Computed values

At the TM level, InB3Sb2As2 [Amm2] shows a V/N of 18.7 Å^3/atom.
According to PBEsol, MgZn2Se3 [Cm] has a V/N of 23.6 Å^3/atom.
According to PET-MAD-S 1.6 (machine-learned potential), Br6 Ga1 Nb1 [R-3] has a V/N of 31.5 Å^3/atom.
At the rigid-ion Morse (force field) level, O7 Sc2 Ti2 [C2/m] shows a V/N of 13.2 Å^3/atom.